{"compound": "In2GaSb3", "space_group": "P21", "system": "Cd substituting for Ga, 1 in 4", "method": "GGA-PBEsol", "substitution energy [eV]": 0.51}
{"compound": "3R-GaSe", "system": "Re substituting for Se (site 2 of 2), 1 in 14", "method": "r2SCANh", "remark": "doubtful: differences from other cells or methods may come from unequal k-meshes, smearings or other settings", "largest spin moment on one atom [μB]": 2.340}
{"compound": "Co4Ge2Si2Ta3", "space_group": "Immm", "method": "r2SCAN+rVV10", "density of states within about 0.4 eV of the Fermi level [states/eV per atom]": 0.471}
{"compound": "NiCu8", "space_group": "I4/mmm", "system": "(001) surface, 3.6 Å film", "method": "r2SCAN meta-GGA", "work function [eV]": 4.77}
{"compound": "Au2Pd5Zn2", "space_group": "C2/m", "system": "neutral V_Zn center, 36-atom cell, from the pure elements", "method": "PET-OMat-S (machine-learned potential)", "defect formation energy [eV]": 1.97}
{"compound": "CuInNbRh", "space_group": "F-43m", "method": "vdW-DF3-opt2", "remark": "doubtful: it includes the strain energy of another functional's geometry", "energy of formation [eV per atom]": -0.21}
{"compound": "ScInSe2", "space_group": "R-3m", "system": "(11-20) surface, 3.9 Å film", "method": "DFT-LDA", "calculated smallest direct gap [eV]": 1.692}
{"compound": "Ni9Ta2Y", "space_group": "R-3m", "system": "neutral V_Ni center (10-fold site), 36-atom cell", "method": "GGA-PBEsol", "density of states within about 0.4 eV of the Fermi level [states/eV per atom]": 1.024}
{"compound": "CdGeBr4", "space_group": "C2/m", "system": "sheet, 1 layer", "method": "r2SCAN+rVV10", "electron affinity [eV]": 3.54}
{"compound": "Cl4MgTl2", "space_group": "C2/m", "system": "(010) slab, 9.5 Å film", "method": "r2SCAN meta-GGA", "calculated band gap [eV]": 3.96}
{"compound": "GaGe4La2Ni3", "space_group": "P-4m2", "method": "HSE06 hybrid DFT", "density of states within about 0.4 eV of the Fermi level [states/eV per atom]": 0.321}
{"compound": "Ir5Nb", "space_group": "P2/m", "method": "r2SCAN+rVV10", "density of states within about 0.4 eV of the Fermi level [states/eV per atom]": 0.629}
{"compound": "C3Si2Ta", "space_group": "Cmc21", "system": "(110) slab, 4.9 Å film", "method": "r2SCAN+SOC", "density of states within about 0.2 eV of the Fermi level [states/eV per atom]": 0.318}
{"compound": "L21 GeMn2Ti", "system": "(110) slab, 6.1 Å film", "method": "GGA-PBEsol", "remark": "doubtful", "density of states within about 0.2 eV of the Fermi level [states/eV per atom]": 0.838, "spin polarisation near the Fermi level [%]": -41.91, "largest spin moment on one atom [μB]": 2.229}
{"compound": "LiRhZn", "space_group": "Pm", "method": "optPBE-vdW", "density of states within about 0.4 eV of the Fermi level [states/eV per atom]": 0.587}
{"compound": "Sb2Se2Te", "space_group": "R3m", "system": "Fe_Sb center (next to 3 Se and 3 Te), 1 in 14", "method": "r2SCAN meta-GGA", "net spin moment of the cell [μB]": 5, "largest spin moment on one atom [μB]": 3.701}
{"compound": "Co3Fe", "space_group": "I4/mmm", "system": "(100) slab, 5.2 Å film", "method": "r2SCAN meta-GGA", "work function [eV]": 4.41}
{"compound": "AuMnNiPd", "space_group": "I-4m2", "system": "Zn_Ni center, 1 in 8", "method": "GGA-PBEsol", "density of states within about 0.4 eV of the Fermi level [states/eV per atom]": 0.809, "spin polarisation near the Fermi level [%]": 1.09, "net spin moment of the cell [μB]": 0.330, "largest spin moment on one atom [μB]": 3.748}
{"compound": "As3Ca2Fe2PRh2", "space_group": "C2", "method": "SevenNet-l3i5 (machine-learned potential)", "shear modulus (Hill average) [GPa]": 36.30, "Young's modulus (Hill average) [GPa]": 94.84, "highest zone-centre vibration of the computed cell [cm⁻¹]": 387.2, "energy of mixing from CaRhFeP2 and CaRhFeAs2 in the I-4m2 structure [meV/atom]": -8.539, "Poisson's ratio (Hill average)": 0.306, "longitudinal speed of sound in a polycrystal [km/s]": 4.468}
{"compound": "AsBiK6", "space_group": "P-6m2", "system": "(11-20) slab, 11.9 Å film", "method": "HSE06 hybrid DFT", "calculated smallest direct gap [eV]": 0.483}
{"compound": "WMoS2Se2", "space_group": "Pmn21", "system": "V substituting for W, 1 in 4", "method": "HSE06 hybrid DFT", "remark": "doubtful: it includes the strain energy of another functional's geometry", "substitution energy [eV]": -0.12}
{"compound": "Nb2PdS4Se2", "space_group": "C2/m", "method": "r2SCAN+D3(BJ)", "calculated band gap [eV]": 0.00}
{"compound": "Al6Cu2NiPt", "space_group": "Cm", "system": "(010) slab, 4.1 Å film", "method": "MS0", "remark": "doubtful: it includes the strain energy of another functional's geometry", "surface energy [J/m²]": 1.54}
{"compound": "Al2Ca3Si2", "space_group": "Immm", "system": "(010) slab, 8.9 Å film", "method": "r2SCAN meta-GGA", "work function [eV]": 3.35}